Calculated properties

formula; space group; method; net magnetization [μB/atom]
ordered HfGeTe0.5Se0.5; No. 129; r2SCAN; 0.00